Calculated properties

MgZnO2 (Pmc21) with Al on 3.12% of the Zn sites (6.6×10²⁰ cm⁻³), ordered alloy, periodic array of neutral dopants, at the undoped r2SCAN lattice, no spin-orbit coupling; TASK on r2SCAN geometries (remark: the same calculation in HSE06 missed its lab check); optical bandgap increase with EF raised rigidly in the undoped host bands to give the same electron count: 0.695 eV; m*_opt (undoped host, rigid bands, same electron concentration): 0.459 m0; unscreened intraband plasma energy ħω_p of the dopant-free host with the Fermi level rigidly shifted to the same electron density: 1.41 eV
magnesium-doped GaAlAs2 (P-4m2) containing 6.8×10²⁰ cm⁻³ of substitutional Mg_Ga (6.25% of that sublattice), ordered alloy, periodically repeated neutral dopants, lattice constants fixed at the undoped r2SCAN values, no SOC; HSE06 on r2SCAN geometries (remark: this method missed its lab check); optical band gap widening of the undoped host with the same number of holes in the rigid-band model: 0.254 eV; rigid-band m*_opt of the dopant-free host at matched hole concentration: 0.470 m0; unscreened Drude plasma frequency of the pure host with equivalent rigid-band hole doping: 1.42 eV
c-Ge (Fd-3m) at a substitutional V doping level of 3.4×10²⁰ cm⁻³ (atomic fraction 0.781%), periodic dopants in charge state q = 0, undoped lattice parameters from r2SCAN, w/o SOC, CB edge taken as Ec(L); TASK on r2SCAN geometries (remark: the same calculation in HSE06 missed its lab check); increase in the absorption threshold energy on adding the same number of holes to the undoped host in jellium: 0.449 eV; hole optical mass in the jellium-doped pure host at equal carrier density: 0.250 m0; unscreened ħω_p (undoped host, same hole concentration in jellium): 1.37 eV
rhombohedral InGaZnO4 (R3m) with B substituting for 11.1% of the Zn (1.4×10²¹ dopants per cm³), crystal with separate Ga and Zn layers, neutral dopants in a periodic supercell, undoped r2SCAN lattice parameters, Cs site symmetry, without SOC; LAK on r2SCAN geometries (remark: the same calculation in HSE06 missed its lab check; another form is close in energy, and other methods may prefer it); optical bandgap increase with EF raised rigidly in the undoped host bands to give the same electron count: 1.323 eV; m*_opt (undoped host, rigid bands, same electron concentration): 0.466 m0; unscreened intraband plasma energy ħω_p of the dopant-free host with the Fermi level rigidly shifted to the same electron density: 2.01 eV
heavily germanium-doped GaSb (F-43m, 1.1×10²¹ dopant atoms/cm³ on 6.25% of the gallium sites), neutral dopant repeated periodically, cell clamped at the dopant-free r2SCAN+rVV10 lattice, SO coupling ignored; r²SCAN (remark: the same calculation in HSE06 missed its lab check; the sampled k-points may miss some valleys); absorption-edge upshift ΔE (undoped host + jellium, same electron concentration n): 0.699 eV; optical mass of the pristine host at the same free-electron density with compensating jellium: 0.204 m0; unscreened ħω_p (undoped host, same electron count, jellium background): 2.73 eV
silicon-doped GaAlAs2 (P-4m2) containing 6.8×10²⁰ cm⁻³ of substitutional Si_Ga (6.25% of that sublattice), ordered alloy, periodically repeated neutral dopants, lattice constants fixed at the undoped r2SCAN values, no SOC; HSE06 on r2SCAN geometries (remark: this method missed its lab check; the sampled k-points may miss some valleys); absorption-edge upshift ΔE (undoped host + jellium, same electron concentration n): 0.335 eV; optical mass of the pristine host at the same free-electron density with compensating jellium: 0.323 m0; unscreened ħω_p (undoped host, same electron count, jellium background): 1.71 eV
Zn2SnO4 (P4122) doped with Al on 3.12% of the Zn sites (7.7×10²⁰ cm⁻³), neutral dopant in a periodic supercell, site coordinated by 6 O, undoped r2SCAN lattice parameters, without SOC; r²SCAN (remark: the same calculation in HSE06 missed its lab check); optical bandgap increase with EF raised rigidly in the undoped host bands to give the same electron count: 0.963 eV; m*_opt (undoped host, rigid bands, same electron concentration): 0.399 m0; unscreened intraband plasma energy ħω_p of the dopant-free host with the Fermi level rigidly shifted to the same electron density: 1.63 eV
heavily calcium-doped InP (F-43m, 1.2×10²¹ dopant atoms/cm³ on 6.25% of the indium sites), neutral dopant repeated periodically, cell clamped at the dopant-free r2SCAN+rVV10 lattice, SO coupling ignored; TASK on r2SCAN geometries (remark: the same calculation in HSE06 missed its lab check); optical band gap widening of the undoped host with the same number of holes in the rigid-band model: 0.502 eV; rigid-band m*_opt of the dopant-free host at matched hole concentration: 0.520 m0; unscreened Drude plasma frequency of the pure host with equivalent rigid-band hole doping: 1.80 eV
rhombohedral InGaZnO4 (R3m) with V substituting for 11.1% of the Zn (1.4×10²¹ dopants per cm³), crystalline, Ga and Zn in distinct layers, ordered neutral dopants, lattice constants fixed at pristine r2SCAN values, SOC neglected; r²SCAN (remark: the same calculation in HSE06 missed its lab check); optical bandgap increase with EF raised rigidly in the undoped host bands to give the same electron count: 1.350 eV; m*_opt (undoped host, rigid bands, same electron concentration): 0.467 m0; unscreened intraband plasma energy ħω_p of the dopant-free host with the Fermi level rigidly shifted to the same electron density: 2.01 eV
GaAs (F-43m) with Hg on 6.25% of the Ga sites (1.4×10²¹ cm⁻³), periodic array of neutral dopants, at the undoped r2SCAN lattice, no spin-orbit coupling; HSE06 on r2SCAN geometries (remark: this method missed its lab check); optical band gap widening of the undoped host with the same number of holes in the rigid-band model: 0.652 eV; rigid-band m*_opt of the dopant-free host at matched hole concentration: 0.428 m0; unscreened Drude plasma frequency of the pure host with equivalent rigid-band hole doping: 2.10 eV
heavily doped InSb (F-43m) with 1.56% substitution of Sb by C ([C] = 2.3×10²⁰ cm⁻³), neutral dopant repeated periodically, cell clamped at the dopant-free r2SCAN+rVV10 lattice, SO coupling ignored; TASK on r2SCAN geometries (remark: the same calculation in HSE06 missed its lab check); optical band gap widening of the undoped host with the same number of holes in the rigid-band model: 0.271 eV; rigid-band m*_opt of the dopant-free host at matched hole concentration: 0.352 m0; unscreened Drude plasma frequency of the pure host with equivalent rigid-band hole doping: 0.939 eV
GaSb (F-43m) with Zn on 1.56% of the Ga sites (2.7×10²⁰ cm⁻³), periodic array of neutral dopants, at the undoped r2SCAN+rVV10 lattice, no spin-orbit coupling; r²SCAN (remark: the same calculation in HSE06 missed its lab check); doping-induced increase in optical bandgap: 0.299 eV; optical (conductivity) effective mass of holes: 0.307 m0; intraband plasma frequency: 1.11 eV
heavily doped InSb (F-43m) with 3.12% substitution of In by Sn ([Sn] = 4.5×10²⁰ cm⁻³), neutral dopant repeated periodically, cell clamped at the dopant-free r2SCAN+rVV10 lattice, SO coupling ignored; TASK on r2SCAN geometries (remark: the same calculation in HSE06 missed its lab check); optical bandgap increase with EF raised rigidly in the undoped host bands to give the same electron count: 1.089 eV; m*_opt (undoped host, rigid bands, same electron concentration): 0.192 m0; unscreened intraband plasma energy ħω_p of the dopant-free host with the Fermi level rigidly shifted to the same electron density: 1.80 eV
MgZnO2(Pmc21):Al_Zn 6.25%, 1.3×10²¹ cm⁻³, ordered alloy, periodically repeated neutral dopants, lattice constants fixed at the undoped r2SCAN values, no SOC; r²SCAN (remark: the same calculation in HSE06 missed its lab check); optical bandgap increase with EF raised rigidly in the undoped host bands to give the same electron count: 1.109 eV; m*_opt (undoped host, rigid bands, same electron concentration): 0.506 m0; unscreened intraband plasma energy ħω_p of the dopant-free host with the Fermi level rigidly shifted to the same electron density: 1.90 eV
InSb (F-43m) with Si on 3.12% of the In sites (4.5×10²⁰ cm⁻³), periodic array of neutral dopants, at the undoped r2SCAN+rVV10 lattice, no spin-orbit coupling; r²SCAN (remark: the same calculation in HSE06 missed its lab check); optical bandgap increase with EF raised rigidly in the undoped host bands to give the same electron count: 1.016 eV; m*_opt (undoped host, rigid bands, same electron concentration): 0.181 m0; unscreened intraband plasma energy ħω_p of the dopant-free host with the Fermi level rigidly shifted to the same electron density: 1.86 eV
ZnSe (F-43m) with Na on 1.56% of the Zn sites (3.4×10²⁰ cm⁻³), periodic array of neutral dopants, at the undoped r2SCAN lattice, no spin-orbit coupling; TASK on r2SCAN geometries (remark: the same calculation in HSE06 missed its lab check); doping-induced increase in optical bandgap: 0.157 eV; optical (conductivity) effective mass of holes: 0.800 m0; intraband plasma frequency: 0.769 eV
MgZnO2(Pmc21):In_Zn 6.25%, 1.3×10²¹ cm⁻³, ordered alloy, periodically repeated neutral dopants, lattice constants fixed at the undoped r2SCAN values, no SOC; LAK on r2SCAN geometries (remark: the same calculation in HSE06 missed its lab check); optical bandgap increase with EF raised rigidly in the undoped host bands to give the same electron count: 1.094 eV; m*_opt (undoped host, rigid bands, same electron concentration): 0.505 m0; unscreened intraband plasma energy ħω_p of the dopant-free host with the Fermi level rigidly shifted to the same electron density: 1.90 eV
beryllium-doped GaAlAs2 (P-4m2) containing 3.4×10²⁰ cm⁻³ of substitutional Be_Al (3.12% of that sublattice), ordered alloy, periodically repeated neutral dopants, lattice constants fixed at the undoped r2SCAN values, no SOC; r²SCAN (remark: the same calculation in HSE06 missed its lab check); doping-induced increase in optical bandgap: 0.149 eV; optical (conductivity) effective mass of holes: 0.472 m0; intraband plasma frequency: 1.00 eV
ZnO (space group P63mc) with 1.39% Nb occupancy of the Zn sites (5.9×10²⁰ Nb atoms per cm³), neutral dopant superlattice, lattice fixed at the undoped r2SCAN value, Cs site, without SOC; LAK on r2SCAN geometries (remark: the same calculation in HSE06 missed its lab check; another form is close in energy, and other methods may prefer it); optical bandgap increase with EF raised rigidly in the undoped host bands to give the same electron count: 1.319 eV; m*_opt (undoped host, rigid bands, same electron concentration): 0.469 m0; unscreened intraband plasma energy ħω_p of the dopant-free host with the Fermi level rigidly shifted to the same electron density: 1.86 eV
heavily doped ZnSe (F-43m) with 1.56% substitution of Se by P ([P] = 3.4×10²⁰ cm⁻³), periodic dopants in charge state q = 0, undoped lattice parameters from r2SCAN, w/o SOC; LAK on r2SCAN geometries (remark: the same calculation in HSE06 missed its lab check); doping-induced increase in optical bandgap: 0.107 eV; optical (conductivity) effective mass of holes: 0.830 m0; intraband plasma frequency: 0.755 eV
heavily nitrogen-doped ZnSe (F-43m, 1.4×10²¹ dopant atoms/cm³ on 6.25% of the selenium sites), periodic dopants in charge state q = 0, undoped lattice parameters from r2SCAN, w/o SOC; LAK on r2SCAN geometries (remark: the same calculation in HSE06 missed its lab check); doping-induced increase in optical bandgap: 0.093 eV; optical (conductivity) effective mass of holes: 0.798 m0; intraband plasma frequency: 1.54 eV
heavily doped InAs (F-43m) with 3.12% substitution of In by Ca ([Ca] = 5.6×10²⁰ cm⁻³), neutral dopant repeated periodically, cell clamped at the dopant-free r2SCAN+rVV10 lattice, SO coupling ignored; r²SCAN (remark: the same calculation in HSE06 missed its lab check); optical band gap widening of the undoped host with the same number of holes in the rigid-band model: 0.396 eV; rigid-band m*_opt of the dopant-free host at matched hole concentration: 0.473 m0; unscreened Drude plasma frequency of the pure host with equivalent rigid-band hole doping: 1.27 eV
heavily doped GaSb (F-43m) with 1.56% substitution of Ga by Be ([Be] = 2.7×10²⁰ cm⁻³), neutral dopant repeated periodically, cell clamped at the dopant-free r2SCAN+rVV10 lattice, SO coupling ignored; r²SCAN (remark: the same calculation in HSE06 missed its lab check); optical band gap widening of the undoped host with the same number of holes in the rigid-band model: 0.307 eV; rigid-band m*_opt of the dopant-free host at matched hole concentration: 0.304 m0; unscreened Drude plasma frequency of the pure host with equivalent rigid-band hole doping: 1.12 eV
In2O3 (cubic, Ia-3) with a substitutional Ta content of 4.8×10²⁰/cm³ (1.56% of In lattice sites), neutral dopant in a periodic supercell, site coordinated by 6 O, undoped r2SCAN lattice parameters, site symmetry 2, without SOC; TASK on r2SCAN geometries (remark: the same calculation in HSE06 missed its lab check; another form is close in energy, and other methods may prefer it); optical bandgap increase with EF raised rigidly in the undoped host bands to give the same electron count: 1.128 eV; m*_opt (undoped host, rigid bands, same electron concentration): 0.397 m0; unscreened intraband plasma energy ħω_p of the dopant-free host with the Fermi level rigidly shifted to the same electron density: 1.82 eV